tungsten molybdenum vanadium sulfide (WMo₂VS₈) in Imm2, orthorhombic, neutral sulfur antisite on the molybdenum site, supercell of 24 atoms by PBE+D3(BJ) → average outward relaxation of the first-neighbor shell around the defect 0.054 Å, displacement d_max of the most displaced host atom 0.125 Å
silicon carbide in R3m, rhombohedral, neutral carbon monovacancy, -1% biaxial strain in the (111) plane, 54-atom supercell by DFT (PBE) → average outward relaxation of the first-neighbor shell around the defect -0.016 Å, displacement d_max of the most displaced host atom 0.046 Å
indium gallium selenide (In₃GaSe₄) in P3m1, trigonal, neutral selenium monovacancy (site 1 of 4), supercell of 32 atoms by PBE+D3(BJ) → average outward relaxation of the first-neighbor shell around the defect -0.266 Å, displacement d_max of the most displaced host atom 0.273 Å
titanium molybdenum silicide (Ti₃MoSi₈) in C222, orthorhombic, neutral silicon monovacancy (next to 5 Si and 5 Ti), supercell of 36 atoms by DFT (PBEsol) → average outward relaxation of the first-neighbor shell around the defect -0.040 Å, displacement d_max of the most displaced host atom 0.141 Å
Hf₅S₉Se in P3m1, trigonal, neutral sulfur monovacancy (site 8 of 9), supercell of 45 atoms by PBE+D3(BJ) → average outward relaxation of the first-neighbor shell around the defect 0.317 Å, displacement d_max of the most displaced host atom 0.336 Å
Mg2CdZnO4 in P4mm, neutral Zn vacancy, 32-atom cell by DFT (PBE) → average outward relaxation of the first-neighbor shell around the defect 0.173 Å, displacement d_max of the most displaced host atom 0.199 Å
In₂Ga₄N₃As₃ in P3m1, trigonal, neutral gallium monovacancy (site 4 of 4), supercell of 36 atoms by DFT (PBE) → average outward relaxation of the first-neighbor shell around the defect 0.752 Å, displacement d_max of the most displaced host atom 0.759 Å
scandium aluminum nitride (ScAlN₂) in P4/mmm, tetragonal, neutral nitrogen monovacancy (next to 2 Al and 4 Sc), supercell of 32 atoms by DFT (PBEsol) → average outward relaxation of the first-neighbor shell around the defect 0.054 Å, displacement d_max of the most displaced host atom 0.110 Å
Pd-Au-Ag compound PdAuAg₆ in P4/mmm, tetragonal, neutral palladium antisite on the gold site, supercell of 32 atoms by r2SCAN meta-GGA → average outward relaxation of the first-neighbor shell around the defect -0.020 Å, displacement d_max of the most displaced host atom 0.023 Å
Sn2Si3Ge5 in Cm, neutral Si vacancy (site 2 of 3), 30-atom cell by DFT (PBE) → average outward relaxation of the first-neighbor shell around the defect -0.529 Å, displacement d_max of the most displaced host atom 1.991 Å
titanium niobium molybdenum nitride (TiNb₂MoN₄) in P2/m, monoclinic, neutral molybdenum monovacancy, supercell of 32 atoms by DFT (PBEsol) → average outward relaxation of the first-neighbor shell around the defect 0.077 Å, displacement d_max of the most displaced host atom 0.153 Å
hafnium palladium nickel germanide (HfPdNi₂Ge₂) in P4mm, tetragonal, neutral nickel antisite on the hafnium site, supercell of 24 atoms by DFT (PBEsol) → average outward relaxation of the first-neighbor shell around the defect -0.066 Å, displacement d_max of the most displaced host atom 0.191 Å
Al₂SbP in P-4m2, tetragonal, neutral antimony monovacancy, supercell of 32 atoms by DFT (PBE) → average outward relaxation of the first-neighbor shell around the defect -0.430 Å, displacement d_max of the most displaced host atom 0.648 Å
CsRbB2C14 in Cm, neutral B vacancy, 36-atom cell by DFT (PBEsol) → average outward relaxation of the first-neighbor shell around the defect -0.057 Å, displacement d_max of the most displaced host atom 0.255 Å
barium lead titanium oxide (Ba₂PbTiO₆) in Cm, monoclinic, neutral barium monovacancy, supercell of 30 atoms by DFT (PBE) → average outward relaxation of the first-neighbor shell around the defect 0.119 Å, displacement d_max of the most displaced host atom 0.204 Å
C54 titanium disilicide, neutral silicon monovacancy, supercell of 36 atoms by DFT (PBEsol) → average outward relaxation of the first-neighbor shell around the defect -0.026 Å, displacement d_max of the most displaced host atom 0.112 Å